Relaxed structures from a DFT study of In on Ge's site next to P on Ge's site in Ge (Fd-3m)

They can include metastable forms and reference structures, such as a clean host or a free molecule. Learned potentials proposed many of the starting structures, and made any amorphous part.

A periodic cell (Ge254InP), relaxed in HSE06:
256
Lattice="-11.372 11.372 11.372 11.372 -11.372 11.372 11.372 11.372 -11.372" pbc="T T T"
Ge 8.53 8.516 -8.516
Ge 7.106 7.101 -7.101
Ge 9.958 9.942 -7.105
Ge 7.11 12.793 -7.108
Ge 8.528 5.684 -5.681
Ge 14.236 5.676 -5.657
Ge 5.685 8.529 -5.685
Ge 11.383 8.52 -5.683
Ge 8.532 11.369 -5.686
Ge 5.689 14.219 -5.688
Ge 7.105 4.267 -4.262
Ge 12.784 4.267 -4.262
Ge 9.95 7.109 -4.263
Ge 7.107 9.951 -4.265
Ge 4.269 12.799 -4.266
Ge 14.235 2.872 -2.853
Ge 2.841 2.842 -2.842
Ge 8.528 2.848 -2.846
Ge 5.683 5.688 -2.842
Ge 11.369 5.693 -2.837
Ge 16.982 5.735 -2.795
Ge 8.528 8.532 -2.842
Ge 5.685 11.372 -2.845
Ge 1.425 1.418 -1.417
Ge 7.106 1.429 -1.428
Ge 18.507 1.4 -1.386
Ge 4.262 4.264 -1.422
Ge 9.95 4.266 -1.421
Ge 15.614 4.293 -1.386
Ge 7.107 7.108 -1.422
Ge 12.79 7.114 -1.415
Ge 4.263 9.947 -1.427
Ge 9.947 9.955 -1.419
Ge 7.106 12.794 -1.424
Ge 4.264 15.636 -1.424
Ge 1.425 18.477 -1.419
Ge 2.847 -0.003 0.004
Ge 8.53 0.013 -0.013
Ge 14.22 0.006 -0.002
Ge 19.903 -0.028 0.03
Ge 0.012 2.844 0.013
Ge 5.685 2.844 0
Ge 11.383 2.847 -0.01
Ge 17.061 2.847 -0.005
Ge 2.839 5.685 -0.003
Ge 8.528 5.688 0.002
Ge 14.186 5.689 0.03
Ge 5.683 8.528 -0.002
Ge 11.367 8.533 0.004
Ge 2.835 11.365 -0.01
Ge 8.526 11.376 0.002
Ge 5.685 14.215 -0.004
Ge 2.846 17.056 0.002
Ge 0.003 19.896 0.004
Ge 1.425 -1.425 1.425
Ge 7.11 -1.402 1.404
Ge 12.796 -1.418 1.418
Ge 18.481 -1.439 1.441
Ge -1.417 1.418 1.425
Ge 4.266 1.422 1.424
Ge 9.958 1.424 1.412
Ge 15.641 1.427 1.42
Ge 1.43 4.262 1.431
Ge 7.107 4.264 1.421
Ge 12.775 4.267 1.441
Ge 4.263 7.103 1.417
Ge 9.947 7.111 1.425
Ge 1.416 9.946 1.416
Ge 7.109 9.947 1.418
Ge 4.258 12.788 1.405
Ge 9.932 12.796 1.441
Ge 1.417 15.639 1.418
Ge -1.419 18.477 1.425
Ge 4.266 18.462 1.441
Ge 2.848 -2.845 2.849
Ge 8.531 -2.813 2.815
Ge 14.219 -2.839 2.84
Ge 0.003 -0.002 2.847
Ge 5.687 0.001 2.843
Ge 11.375 0.005 2.84
Ge 17.059 0.001 2.844
Ge -2.843 2.842 2.841
Ge 2.849 2.843 2.849
Ge 8.532 2.843 2.839
Ge 14.215 2.845 2.844
Ge -0.003 5.685 2.839
Ge 5.685 5.685 2.843
Ge 2.835 8.519 2.836
Ge 8.526 8.532 2.847
Ge -0.011 11.365 2.836
Ge 5.664 11.356 2.827
Ge 2.826 14.194 2.827
Ge 0.002 17.056 2.847
Ge 11.358 5.688 2.856
Ge 7.135 -4.228 4.243
Ge 12.796 -4.259 4.261
Ge 4.269 -1.423 4.27
Ge 9.955 -1.417 4.261
Ge 15.638 -1.418 4.264
Ge 1.424 1.422 4.267
Ge 7.11 1.421 4.263
Ge 12.796 1.424 4.264
Ge -1.422 4.264 4.263
Ge 4.269 4.263 4.269
Ge 9.943 4.264 4.271
Ge 15.635 4.268 4.264
Ge 1.417 7.103 4.263
Ge 7.106 7.106 4.265
Ge 12.784 7.116 4.267
Ge -1.427 9.947 4.263
Ge 4.258 9.935 4.258
Ge 9.932 9.971 4.266
Ge -4.267 12.799 4.269
Ge 1.405 12.788 4.258
Ge 7.063 12.788 4.258
Ge -1.424 15.636 4.265
Ge 4.258 15.593 4.258
Ge 1.441 18.462 4.266
P 5.597 14.127 5.598
Ge 14.213 -5.685 5.685
Ge 5.689 -2.848 5.689
Ge 11.384 -2.83 5.687
Ge 2.843 0.001 5.687
Ge 8.529 -0.001 5.685
Ge 14.221 0.007 5.686
Ge -0.001 2.844 5.685
Ge 5.689 2.841 5.689
Ge 11.371 2.843 5.687
Ge -2.842 5.688 5.684
Ge 2.842 5.685 5.685
Ge 8.526 5.686 5.691
Ge 14.211 5.69 5.686
Ge -5.686 8.529 5.685
Ge -0.002 8.528 5.683
Ge 5.685 8.525 5.686
Ge 11.362 8.541 5.689
Ge -2.846 11.372 5.685
Ge 2.826 11.356 5.665
Ge 8.518 11.393 5.715
Ge -5.689 14.219 5.689
Ge -0.005 14.215 5.686
Ge 12.792 -7.106 7.108
Ge 9.959 -4.255 7.087
Ge 15.634 -4.264 7.107
Ge 4.242 -4.228 7.136
Ge 1.403 -1.402 7.11
Ge 7.108 -1.422 7.108
Ge 12.802 -1.412 7.105
Ge -1.429 1.429 7.106
Ge 4.262 1.421 7.111
Ge 9.95 1.42 7.107
Ge -4.263 4.267 7.106
Ge 1.421 4.264 7.108
Ge 7.109 4.263 7.11
Ge 12.793 4.265 7.107
Ge -7.101 7.101 7.107
Ge -1.422 7.108 7.108
Ge 4.264 7.106 7.107
Ge 9.951 7.108 7.109
Ge 1.417 9.947 7.109
Ge 7.109 9.942 7.11
Ge -4.266 9.951 7.108
Ge -7.109 12.792 7.111
Ge -1.424 12.794 7.107
Ge 4.258 12.788 7.064
In 7.084 15.614 7.085
Ge 11.359 -5.691 8.524
Ge 8.523 -2.855 8.524
Ge 2.814 -2.813 8.531
Ge 14.211 -2.845 8.527
Ge -0.014 0.013 8.531
Ge 5.684 -0.001 8.53
Ge 11.369 -0.003 8.527
Ge -2.846 2.848 8.528
Ge 2.839 2.843 8.533
Ge 8.53 2.841 8.53
Ge 14.214 2.843 8.527
Ge -5.682 5.684 8.528
Ge 0.002 5.688 8.528
Ge 5.69 5.686 8.526
Ge 11.374 5.686 8.53
Ge -8.517 8.516 8.531
Ge -2.842 8.532 8.528
Ge 2.846 8.531 8.526
Ge 8.535 8.527 8.535
Ge -5.687 11.369 8.533
Ge 0.001 11.376 8.526
Ge 5.714 11.393 8.519
Ge 8.576 14.14 8.577
Ge 12.786 -4.27 9.944
Ge 9.944 -1.428 9.944
Ge 12.789 1.421 9.945
Ge 4.271 4.264 9.944
Ge 1.425 7.111 9.948
Ge -1.419 9.955 9.948
Ge 4.266 9.97 9.933
Ge 1.44 12.796 9.933
Ge 9.959 -7.128 9.959
Ge 7.086 -4.255 9.959
Ge 4.26 -1.418 9.955
Ge 1.412 1.424 9.958
Ge 7.106 1.42 9.95
Ge -1.421 4.266 9.95
Ge 9.95 4.265 9.95
Ge -4.264 7.109 9.95
Ge 7.108 7.108 9.951
Ge -7.106 9.942 9.958
Ge 9.956 9.948 9.957
Ge 8.524 -5.691 11.36
Ge 5.686 -2.83 11.385
Ge 11.367 -2.847 11.367
Ge 2.84 0.005 11.376
Ge 8.527 -0.003 11.369
Ge -0.01 2.847 11.383
Ge 5.686 2.843 11.372
Ge 11.37 2.841 11.371
Ge -2.837 5.693 11.369
Ge 2.855 5.688 11.358
Ge 8.53 5.686 11.374
Ge -5.683 8.52 11.384
Ge 0.003 8.533 11.367
Ge 5.689 8.541 11.362
Ge 7.108 -7.106 12.792
Ge 4.26 -4.259 12.797
Ge 9.944 -4.27 12.786
Ge 1.417 -1.418 12.797
Ge 7.105 -1.412 12.803
Ge 4.264 1.424 12.796
Ge 9.945 1.421 12.79
Ge -4.263 4.267 12.784
Ge 1.44 4.267 12.776
Ge 7.106 4.265 12.793
Ge -1.416 7.114 12.791
Ge 4.266 7.116 12.784
Ge 5.684 -5.685 14.214
Ge 2.84 -2.839 14.219
Ge 8.527 -2.845 14.211
Ge -0.003 0.006 14.221
Ge 5.685 0.007 14.221
Ge 2.843 2.845 14.215
Ge 8.527 2.843 14.215
Ge -2.854 2.872 14.236
Ge -5.658 5.676 14.236
Ge 0.029 5.689 14.187
Ge 5.685 5.69 14.211
Ge 7.106 -4.264 15.635
Ge 4.264 -1.418 15.638
Ge 1.419 1.427 15.642
Ge -1.386 4.293 15.615
Ge 4.263 4.268 15.635
Ge -2.796 5.734 16.983
Ge 2.843 0.001 17.059
Ge -0.006 2.847 17.061
Ge 1.44 -1.439 18.482
Ge -1.386 1.4 18.508
Ge 0.029 -0.028 19.903

A periodic cell (Ge254InP), relaxed in r2SCAN:
256
Lattice="-11.352 11.352 11.352 11.352 -11.352 11.352 11.352 11.352 -11.352" pbc="T T T"
Ge 8.514 8.5 -8.501
Ge 7.093 7.088 -7.088
Ge 9.939 9.924 -7.093
Ge 7.097 12.769 -7.096
Ge 8.512 5.673 -5.671
Ge 5.674 8.513 -5.675
Ge 11.362 8.504 -5.672
Ge 8.516 11.348 -5.676
Ge 5.678 14.193 -5.678
Ge 14.208 5.666 -5.647
Ge 7.092 4.259 -4.255
Ge 12.76 4.259 -4.254
Ge 9.931 7.095 -4.256
Ge 7.094 9.932 -4.258
Ge 4.261 12.776 -4.258
Ge 2.835 2.837 -2.837
Ge 8.512 2.842 -2.84
Ge 14.208 2.866 -2.847
Ge 5.672 5.677 -2.837
Ge 11.348 5.682 -2.832
Ge 16.95 5.725 -2.789
Ge 8.512 8.516 -2.837
Ge 5.674 11.351 -2.84
Ge 11.337 11.365 -2.836
Ge 1.421 1.415 -1.414
Ge 7.092 1.426 -1.426
Ge 18.474 1.396 -1.383
Ge 4.254 4.256 -1.419
Ge 9.931 4.258 -1.418
Ge 15.585 4.285 -1.383
Ge 7.094 7.094 -1.419
Ge 12.767 7.101 -1.413
Ge 4.254 9.929 -1.424
Ge 9.929 9.936 -1.416
Ge 7.093 12.771 -1.421
Ge 4.256 15.608 -1.421
Ge 1.421 18.444 -1.416
Ge 2.841 -0.003 0.004
Ge 8.514 0.013 -0.014
Ge 14.194 0.005 -0.001
Ge 19.866 -0.029 0.031
Ge 0.012 2.839 0.013
Ge 5.674 2.838 0
Ge 11.362 2.841 -0.009
Ge 17.03 2.841 -0.005
Ge 2.833 5.674 -0.003
Ge 8.512 5.677 0.002
Ge 14.16 5.678 0.031
Ge 5.672 8.511 -0.002
Ge 11.346 8.517 0.004
Ge 2.829 11.344 -0.01
Ge 8.51 11.355 0.002
Ge 5.674 14.189 -0.004
Ge 2.84 17.025 0.002
Ge 0.002 19.861 0.004
Ge 1.421 -1.423 1.422
Ge 7.096 -1.4 1.401
Ge 12.773 -1.416 1.416
Ge 18.448 -1.437 1.439
Ge -1.416 1.415 1.423
Ge 4.258 1.418 1.422
Ge 9.939 1.421 1.41
Ge 15.613 1.424 1.417
Ge 1.427 4.254 1.429
Ge 7.094 4.256 1.419
Ge 12.752 4.259 1.439
Ge 4.254 7.089 1.415
Ge 9.929 7.097 1.423
Ge 1.412 9.927 1.414
Ge 7.095 9.928 1.415
Ge 4.249 12.764 1.403
Ge 9.914 12.772 1.438
Ge 1.413 15.611 1.415
Ge -1.418 18.444 1.423
Ge 4.257 18.43 1.438
Ge 2.842 -2.84 2.844
Ge 8.515 -2.808 2.81
Ge 14.193 -2.835 2.835
Ge 0.002 -0.003 2.842
Ge 5.676 0 2.838
Ge 11.354 0.004 2.835
Ge 17.028 0 2.839
Ge -2.838 2.837 2.837
Ge 2.843 2.838 2.845
Ge 8.516 2.837 2.834
Ge 14.189 2.839 2.839
Ge -0.004 5.674 2.834
Ge 5.674 5.674 2.838
Ge 2.829 8.504 2.831
Ge 8.51 8.515 2.842
Ge -0.011 11.344 2.831
Ge 5.653 11.334 2.821
Ge 2.819 14.168 2.821
Ge 0 17.025 2.842
Ge 11.337 5.677 2.851
Ge 7.122 -4.222 4.235
Ge 7.052 12.762 4.249
Ge 4.247 15.567 4.249
Ge 12.773 -4.253 4.253
Ge 4.261 -1.421 4.263
Ge 9.936 -1.416 4.254
Ge 15.61 -1.417 4.257
Ge 1.42 1.418 4.259
Ge 7.097 1.418 4.256
Ge 12.772 1.421 4.257
Ge -1.42 4.256 4.256
Ge 4.261 4.255 4.262
Ge 9.925 4.256 4.264
Ge 15.606 4.26 4.256
Ge 1.414 7.089 4.256
Ge 7.093 7.092 4.257
Ge 12.761 7.102 4.259
Ge -1.426 9.929 4.256
Ge 4.249 9.917 4.251
Ge 9.914 9.952 4.259
Ge -4.26 12.776 4.262
Ge 1.401 12.764 4.251
Ge -1.423 15.608 4.257
Ge 1.436 18.43 4.259
P 5.587 14.102 5.589
Ge 14.187 -5.675 5.675
Ge 5.678 -2.843 5.679
Ge 11.364 -2.825 5.677
Ge 2.837 0 5.678
Ge 8.514 -0.002 5.675
Ge 14.195 0.006 5.676
Ge -0.002 2.838 5.675
Ge 5.678 2.836 5.68
Ge 11.35 2.837 5.677
Ge -2.838 5.677 5.674
Ge 2.836 5.674 5.676
Ge 8.51 5.675 5.681
Ge 14.185 5.68 5.676
Ge -5.677 8.513 5.675
Ge -0.004 8.511 5.673
Ge 5.674 8.51 5.676
Ge 11.341 8.525 5.68
Ge 2.819 11.334 5.655
Ge -2.841 11.351 5.676
Ge 8.503 11.372 5.705
Ge -5.68 14.193 5.679
Ge -0.006 14.189 5.676
Ge 12.768 -7.095 7.096
Ge 15.606 -4.257 7.094
Ge 4.233 -4.222 7.123
Ge 9.94 -4.248 7.074
Ge 1.4 -1.4 7.098
Ge 7.094 -1.42 7.096
Ge 12.779 -1.41 7.093
Ge -1.427 1.426 7.094
Ge 4.254 1.418 7.098
Ge 9.932 1.417 7.094
Ge -4.256 4.259 7.093
Ge 1.417 4.256 7.095
Ge 7.096 4.255 7.097
Ge 12.769 4.257 7.094
Ge -7.089 7.088 7.094
Ge -1.421 7.094 7.096
Ge 4.256 7.092 7.095
Ge 9.932 7.095 7.096
Ge -4.259 9.932 7.095
Ge 1.413 9.928 7.097
Ge 7.096 9.923 7.097
Ge -7.097 12.769 7.098
Ge -1.423 12.771 7.095
Ge 4.247 12.762 7.054
In 7.073 15.588 7.075
Ge 11.338 -5.682 8.509
Ge 8.507 -2.851 8.509
Ge 2.808 -2.808 8.516
Ge 14.185 -2.841 8.512
Ge 5.673 -0.002 8.515
Ge 11.348 -0.004 8.512
Ge -2.842 2.842 8.514
Ge 2.833 2.837 8.518
Ge 8.514 2.835 8.515
Ge 14.188 2.837 8.512
Ge -5.673 5.673 8.514
Ge 0.001 5.677 8.513
Ge 5.679 5.675 8.511
Ge 11.353 5.675 8.515
Ge -8.502 8.5 8.516
Ge -2.838 8.516 8.513
Ge 2.84 8.515 8.511
Ge 8.519 8.511 8.52
Ge -5.678 11.348 8.518
Ge 0 11.355 8.511
Ge 5.703 11.372 8.505
Ge 8.562 14.113 8.563
Ge 9.94 -7.116 9.942
Ge 12.762 -4.264 9.927
Ge 7.072 -4.248 9.942
Ge 4.252 -1.416 9.938
Ge 9.925 -1.427 9.927
Ge 1.409 1.421 9.941
Ge 7.093 1.417 9.933
Ge 12.766 1.417 9.928
Ge -1.42 4.258 9.933
Ge 4.263 4.256 9.926
Ge 9.931 4.257 9.933
Ge -4.257 7.095 9.933
Ge 1.421 7.097 9.93
Ge 7.095 7.095 9.934
Ge -7.094 9.924 9.941
Ge -1.418 9.936 9.93
Ge 9.938 9.93 9.939
Ge 4.257 9.951 9.916
Ge 1.436 12.772 9.916
Ge 8.507 -5.682 11.34
Ge 11.345 -2.843 11.347
Ge 8.511 -0.004 11.349
Ge 11.348 2.835 11.35
Ge -2.833 5.682 11.349
Ge 2.85 5.677 11.338
Ge 0.002 8.517 11.347
Ge 5.678 8.525 11.343
Ge 5.676 -2.825 11.365
Ge 2.834 0.004 11.356
Ge -0.011 2.841 11.363
Ge 5.675 2.837 11.352
Ge 8.514 5.675 11.354
Ge -5.674 8.504 11.363
Ge 7.094 -7.095 12.77
Ge 4.252 -4.253 12.775
Ge 9.925 -4.263 12.763
Ge 1.414 -1.416 12.774
Ge 7.091 -1.41 12.781
Ge 4.255 1.421 12.774
Ge 9.926 1.417 12.767
Ge -4.256 4.259 12.762
Ge 1.437 4.259 12.753
Ge 7.093 4.257 12.771
Ge -1.414 7.101 12.768
Ge 4.258 7.102 12.762
Ge 5.673 -5.675 14.189
Ge 2.834 -2.835 14.194
Ge 8.511 -2.841 14.186
Ge -0.003 0.005 14.196
Ge 5.675 0.006 14.197
Ge 2.837 2.839 14.19
Ge 8.511 2.837 14.19
Ge -2.849 2.866 14.21
Ge -5.649 5.666 14.21
Ge 0.029 5.678 14.161
Ge 5.674 5.679 14.186
Ge 7.093 -4.257 15.608
Ge 4.255 -1.417 15.611
Ge 1.416 1.424 15.615
Ge -1.385 4.285 15.587
Ge 4.255 4.26 15.608
Ge 2.837 0 17.03
Ge -0.007 2.841 17.031
Ge -2.79 5.725 16.952
Ge 1.437 -1.437 18.45
Ge -1.385 1.397 18.475
Ge 0.029 -0.029 19.868
